When Li incorporated on the In sublattice (LiIn) in bixbyite In2O3 (Ia-3) (1 × 10²⁰ cm⁻³ defects in the -2 charge state on C2 indium sites, excluding phonon scattering by free carriers) is calculated with PBEsol (partly with r2SCAN force constants) + T-matrix and Boltzmann transport (remark: the same calculation in r2SCAN missed its lab check on dopants that give free carriers; the change in the bonds probably reaches beyond the atoms calculated; rough, as an atom is too loosely held to be harmonic), the mean phonon-defect scattering rate at 0.5 THz (mass perturbation only) is 0.015 ns⁻¹, the mean phonon-defect scattering rate at 1 THz (mass perturbation only) is 0.21 ns⁻¹, the mean phonon-defect scattering rate at 1.5 THz (mass perturbation only) is 0.98 ns⁻¹, the mean phonon-defect scattering rate at 2 THz (mass perturbation only) is 2.8 ns⁻¹, the mean phonon-defect scattering rate at 3 THz (mass perturbation only) is 11 ns⁻¹ and the mean phonon-defect scattering rate at 4 THz (mass perturbation only) is 35 ns⁻¹. When an H atom (neighbours Zn at 1.83 Å (which has 3 O), In at 1.88 Å (5 O); nearest O at 2.58 and 2.62 Å) at an O vacancy holding one H (charge 0; as H on metal; the missing O was bonded to 2 In and 2 Zn; nearest metals In at 1.9 Å, Zn at 2.0 Å, Zn at 2.2 Å, In at 2.7 Å and Zn at 3.5 Å) in amorphous oxide with a metal composition of In:Ga:Zn = 1:1:2 is calculated with r2SCAN (remark: not checked against measurements; a learned potential made the glass; this form is never the stable one in HSE06), the one-third of the trace of the ¹H hyperfine tensor is 63.4 MHz, the ¹H hyperfine coupling tensor principal component (smallest in magnitude) is 59.9 MHz, the ¹H A-tensor principal value (middle by absolute value) is 61.0 MHz and the principal value of A(¹H) with the largest magnitude is 69.3 MHz. When Hg solute at the Σ7(321)[-111] STGB of fcc Al (1 solute atom per 1.19 nm²) is calculated with PBEsol (remark: the same calculation in r2SCAN missed its lab check), the E_seg at the most favorable segregation site, relative to a substitutional site in bulk Al (negative if bound) is -0.39 eV. We ran r2SCAN on a Ga atom (bonded to 4 O; 3.15 Å from the defect) at an O vacancy holding two H (charge +2; as one H on metal and a hydroxyl; the missing O was bonded to 2 In and 1 Ga; nearest metals Ga at 1.8 Å, In at 2.4 Å, Zn at 2.9 Å, In at 3.0 Å and In at 3.7 Å) in melt-quenched amorphous InGaZnO4 (quench rate 270 K/ps) (remark: such values missed their lab check; a learned potential made the glass; the sign means little, as η is near 1) and found that its ⁷¹Ga quadrupole coupling constant (C_Q) is -16.8 MHz and its electric-field-gradient (EFG) asymmetry η is 0.96. We ran HSE06 on r2SCAN+rVV10 geometries on Mg-Ta co-doped h-BN-like AlN (16.7% Mg, 8.33% Ta of cation sites), constrained to be planar (epitaxially strained to the (0001) plane of the wurtzite phase at +2% biaxial strain, single Al36Mg8Ta4N48 SQS) (remark: this method missed its lab check) and found that its calculated band gap (counting any defect levels) is 1.6 eV. When W replacing Ga, plus added H, near the interface of an amorphous SiO2 layer on amorphous InGaZnO4 (within non-crystalline InGaZnO4, 2.7 Å from interface no. 1) is calculated with HSE06 (remark: one site in one model; includes a wider rearrangement of the stack; an unsure charge correction; the passivant doesn't stay bonded at the defect; its depth differs with its charge; not checked against measurements), the energy change on passivation, atoms exchanged with H2 molecules, Fermi level at midgap of amorphous InGaZnO4 (negative if exothermic) is -1.82 eV. When the N-vacancy pair (NC–VC) in 4H-SiC (4H polytype, charge state 0, point group Cs) is calculated with HSE06 at r2SCAN's lattice, the interatomic distance d_N–Si from the defect N, averaged over 3 adjacent Si atoms is 1.799 angstrom. When P incorporated on the Ge sublattice (PGe) in zinc-blende Si0.5Ge0.5 (F-43m) (an ordered alloy, charge +1, atom: Si with 1 P at 2.36 Å and 3 Ge at 2.42 Å, 2.4 Å from the defect) is calculated with HSE06 ΔSCF on r2SCAN geometries (remark: such values missed their lab check; one k-point can split like atoms by about 0.3 eV; the frozen core may make Si's shifts 10 to 20% too large), the Si 2p BE shift vs. pristine crystal is 0.81 eV. When the SiCl2CH2CHCH2* → CH2CHCH2* + SiCl2* reaction on silicon-terminated PtSi(011) (axes b < a < c) is calculated with harmonic transition-state theory on rev-vdW-DF2 (remark: this method missed its lab check on barriers), the log10 k_fwd (s⁻¹) at 200 °C is 1.0, the log10 k_fwd (s⁻¹) at 300 °C is 3.4, the log10 k_fwd (s⁻¹) at 400 °C is 5.1 and the log10(k_rev/s⁻¹) at 300 °C, per site at unit coverages is 4.8. When gaseous ZnMe2(NHMe2) (name: (dimethylamine)dimethylzinc) is calculated with ωB97M-V//ωB97X-D3(BJ), the energy change on structural relaxation of the cation after vertical ionization is -1.01 eV. When the gas-phase dissociation CF3C≡CH⁻ → CF2CCH + F⁻ (parent molecule: 3,3,3-trifluoropropyne) is calculated with ωB97M-V//ωB97X-D3(BJ) (remark: not checked against measurements; the ion is at best metastable), the dissociation energy D_0 is 1.50 eV. We ran rev-vdW-DF2 on the elementary step CH2CHCHCH2O* + O* → CH2CHCHCHO* + OH* on Rh(211) (remark: this method missed its lab check) and found that its activation energy Ea (reference: reactants adsorbed separately) is 1.27 eV. We ran ωB97M-V/SMD//B3LYP-D4 on the cleavage by aqueous HF2⁻ of the P–O bond in the PSG cluster model PO(OH)2-OSi(OH)3 (with 3 extra explicit water molecules and 1 M etchant, via an associative route) (remark: this method missed its lab check; the change with temperature is unreliable) and found that its effective activation Gibbs energy at 80 °C (maximum rise above the lowest preceding minimum, reactants included) is 101.2 kJ mol⁻¹ and its log10 of the Eyring rate constant per bond (s⁻¹) at 80 °C and 1 M etchant is -2.1. When an O atom (bonded to 1 In, 1 Ga and 2 Zn at 1.88 to 2.17 Å) in amorphous oxide with a metal composition of In:Ga:Zn = 2:1:3 (pristine structure from quench run 2) is calculated with LAK on r2SCAN geometries (remark: such values missed their lab check; a learned potential made the glass), the ¹⁷O quadrupolar coupling constant C_Q is -3.89 MHz. We ran PBEsol on r2SCAN geometries on Ti incorporated on the Al sublattice (TiAl) in cubic RuAl (Pm-3m) (chemical potentials bounded by the elemental phases or spontaneous vacancy formation, competing compounds not considered) (remark: not checked against measurements) and found that its dissolution energy of Ti from bulk Ti (Ru-rich) is -1.84 eV and its dissolution energy of Ti from bulk Ti (Al-rich) is -0.58 eV. When Li on Hf's site in monoclinic HfO2 (P21/c) (charge -2, spin 1/2, about C1 symmetry, nucleus: Hf with 7 O at 2.03 to 2.22 Å, 2.14 Å from the atom with the most spin) is calculated with DD-PBE0 on HSE06 geometries (remark: this charge is never the stable one; the isotropic part lacks core polarization), the isotropic component of the ¹⁷⁷Hf hyperfine tensor is -21.0 MHz and the b(¹⁷⁷Hf) in A∥ = a + 2b is -0.88 MHz.